Simulation summary

RPBE//r2SCAN+rVV10 predicts that a neutral In atom on Ge's site in clean Ge(001)-2×1 (1.28 nm² cell) (remark: r2SCAN+rVV10 missed its lab check; includes a rearrangement of the surface) has an E<sub>seg</sub>(9→3), site below a dimer row, negative = favourable of -0.32 eV. HSE06-D3(BJ)//r2SCAN+rVV10 gives a neutral Sn atom on Si's site in clean Si(001)-2×1, strained by +1.5% in its plane (2.44 nm² cell) (remark: r2SCAN+rVV10 missed its lab check; includes a rearrangement of the surface) an E<sub>seg</sub>(9→3), site below a dimer row, negative = favourable of 0.06 eV.